DFT results

crystal & system & functional & remark & log10 of the reaction rate per free site (s⁻¹) from the gas phase at 1 Torr and 100 °C & log10 of the reaction rate per free site (s⁻¹) from the gas phase at 1 Torr and 200 °C & log10 of the reaction rate per free site (s⁻¹) from the gas phase at 1 Torr and 300 °C & log10 of the reaction rate per free site (s⁻¹) from the gas phase at 1 Torr and 400 °C & log10 surface reaction rate constant (s⁻¹, from the adsorbed state, 100 °C) & log10 surface reaction rate constant (s⁻¹, from the adsorbed state, 200 °C) \\
\hline
α-cristobalite SiO2(101) with 4.9 single silanols per nm² & reaction O-SiHCl2* + H2O2 → O-SiHCl(OOH)* + HCl (co-reactant's ligand exchange; following O-H* + SiHCl3 → O-SiHCl2* + HCl; the grafted Si is bonded to one O of the surface), 1.63 nm² cell & transition-state theory on rev-vdW-DF2//r²SCAN+rVV10 & r2SCAN+rVV10 missed its lab check on barriers; a higher saddle may lie on the way & 0.7 & 0.4 & 0.3 & 0.1 & 4.7 & 6.0 \\